r²SCAN predicts that ZrAlB4 (P6/mmm, hexagonal) has a mean interband ε2 from 800 to 2500 nm of 14.